wurtzite AlAs [P63mc], (11-20) surface, 6.0 Å film; DFT-PBEsol; surface energy σ 0.8 J/m²
MgS2(11-20) [R-3m], 3.9 Å film; DFT-PBEsol; surface energy σ 0.5 J/m²
ZrTaN2(10-10) [P-3m1], 7.8 Å film; PET-OMat-S (machine-learned potential); surface energy σ 1.3 J/m²
TiSe(100) [Pnma], 12.8 Å film; DFT-PBE (remark: doubtful: it includes the strain energy of another functional's geometry); surface energy σ 1.5 J/m²
Sc2O3(11-20) [R-3], 5.4 Å film; DFT-PBE (remark: doubtful: it includes the strain energy of another functional's geometry); surface energy σ 1.3 J/m²
CuPt-ordered Ga2AsSb [R3m], (11-20) surface, 4.2 Å film; DFT-PBEsol; surface energy σ 0.5 J/m²
Y2Al3SnSi(010) [Cm], 10.3 Å film; PET-OMAD-S (machine-learned potential); surface energy σ 1.1 J/m²
ordered Cd0.5Hg0.5Se0.5Te0.5(11-20) [P3m1], 6.7 Å film; DFT (LDA) (remark: doubtful: it includes the strain energy of another functional's geometry); surface energy σ 0.3 J/m²
ordered CdSe0.2Te0.8(010) [R3m], 6.9 Å film; DFT-PBE; surface energy σ 0.2 J/m²
cotunnite-type BaCl2(010), 4.7 Å film; PET-OMat-S+D3(BJ) (machine-learned potential); surface energy σ 0.3 J/m²
orthorhombic PtSi [Pnma], (100) surface, 8.4 Å film; PET-OMat-S (machine-learned potential); surface energy σ 1.3 J/m²
GaAl5N6(10-10) [P31m], 14.1 Å film; WC (remark: doubtful: it includes the strain energy of another functional's geometry); surface energy σ 2.6 J/m²
AuCu5(001) [P2/m], 6.4 Å film; DFT-PBE; surface energy σ 1.4 J/m²
LiBGeO4(100) [I-4], 9.0 Å film; DFT-PBEsol; surface energy σ 1.5 J/m²
wurtzite GaAs(10-10) [P63mc], 14.1 Å film; PBE+D3 (remark: doubtful: it includes the strain energy of another functional's geometry); surface energy σ 0.7 J/m² [experiment: GaAs (zinc-blende, F-43m): surface energy = 0.86 J/m² ((110) face)]
CuPt-type In0.5Al0.5P(11-20), 6.0 Å film; DFT-PBE (remark: doubtful: it includes the strain energy of another functional's geometry); surface energy σ 0.7 J/m²
Mn2B(101) [I4/mcm], 8.0 Å film; PET-MAD-S 1.6 (machine-learned potential); surface energy σ 3.9 J/m²
tetragonal rutile VO2(100), 6.8 Å film; DFT-PBEsol; surface energy σ 0.8 J/m²
ordered NiSe0.5S0.5(11-20) [P-6m2], 5.4 Å film; DFT (LDA) (remark: doubtful: it includes the strain energy of another functional's geometry); surface energy σ 0.8 J/m²
HfVO4(001) [P21], 14.9 Å film; DFT (LDA) (remark: doubtful: it includes the strain energy of another functional's geometry); surface energy σ 2.7 J/m²
marcasite-type NiAs2(001), 3.6 Å film; PET-OMat-S (machine-learned potential); surface energy σ 0.8 J/m²
CoCuAl2(110) [P4/mmm], 8.2 Å film; DFT (LDA) (remark: doubtful: it includes the strain energy of another functional's geometry); surface energy σ 2.1 J/m²
CdSnP2(11-20) [P3m1], 6.2 Å film; PET-OMat-S (machine-learned potential); surface energy σ 0.4 J/m²
Cu3Al(010) [P21/m], 4.0 Å film; PET-OMAD-S (machine-learned potential); surface energy σ 1.8 J/m²